Q: What does vdW-DF-cx give for SrSnS3 (Pm-3m) (at 12 GPa)?
A: The density of electronic states g(E) within roughly 0.2 eV on either side of the Fermi level is 0.363 states/eV per atom, the Voigt–Reuss–Hill shear modulus is 41.87 GPa, the polycrystalline Young's modulus (Hill) is 111.4 GPa, the elastic tensor component C<sub>11</sub> is 222.6 GPa, the elastic tensor component C<sub>12</sub> is 52.18 GPa and the elastic tensor component C<sub>44</sub> is 24.90 GPa.

Task: estimate the HSE06+D3(BJ) result for Ge<sub>2</sub>H<sub>7</sub>N<sub>3</sub>O<sub>2</sub> (P-1, #2).
Answer: theoretical direct gap E<sub>g</sub>,dir 4.950 eV

Q: What does LDA give for Hf<sub>3</sub>SnO<sub>8</sub> (P-4m2, #115)?
A: The theoretical band-gap energy is 2.60 eV.

Q: What does SOGGA give for Mg5ZnS2Te4 (P3m1)?
A: The formation energy is -0.82 eV atom⁻¹.

Q: What does N12 give for Mg4La2PtAg (Amm2)?
A: The density of electronic states g(E) within roughly 0.2 eV on either side of the Fermi level is 0.573 states/eV per atom.

Q: What does LDA give for a sheet of NiO?
A: The density of electronic states g(E) within roughly 0.2 eV on either side of the Fermi level is 0.749 states/eV per atom, the electron spin polarization in an energy window around E<sub>F</sub> is -31.81 % and the largest single-site spin moment (m<sub>max</sub>) is 0.763 μB.

Q: What does HSE06 give for AuAlSnSe<sub>4</sub> (C2, #5) (ordered, space group I-4)?
A: The E<sub>onset</sub> (α = 10 μm⁻¹) is 2.004 eV, the R(589 nm) is 34.84 %, the n(589 nm) is 3.741, the extinction coefficient at 589 nm is 0.699, the n(193 nm) is 2.336 and the extinction coefficient at 193 nm is 1.986.

Task: estimate the r2SCAN result for ZrAuSn (P63mc).
Answer: ρ 10.75 g/cm3, mean nearest-neighbour distance 2.816 Å, unit cell dimension a 4.679 Å, unit-cell parameter c 6.632 Å and shortest Au nearest-neighbor distance 2.746 Å

Task: estimate the HSE06 result for Pb3HgS4 (P-43m).
Answer: average volume per atom 33.3 Å³/atom

Task: estimate the GW (G₀W₀@r2SCAN) result for Sr<sub>2</sub>LaNbO<sub>6</sub> (C2/m, #12).
Answer: theoretical band-gap energy 4.81 eV

Q: What does HSE06 give for Ca<sub>2</sub>MnS<sub>3</sub> (C2/m, #12) (under an applied pressure of 4 GPa)?
A: The theoretical band-gap energy is 2.55 eV.

Q: What does GW (G₀W₀@PBE) give for WTeO<sub>6</sub> (P-3, #147)?
A: The median photon energy hν for optical transitions is 6.184 eV.